Calculated properties

Crystal, Case, Functional, Remark, ⁷¹Ga QCC (C_Q) [MHz]
amorphous InGaZnO4 of low density (5.53 g/cm³), "Ga atom (bonded to 4 O; 3.00 Å from the defect) at interstitial H (charge +1; as a hydroxyl; nearest metals In at 2.6 Å, Zn at 2.7 Å, In at 2.8 Å, Ga at 3.0 Å and In at 3.1 Å)", HSE06 on r2SCAN geometries, such values missed their lab check; a learned potential made the glass, -14.2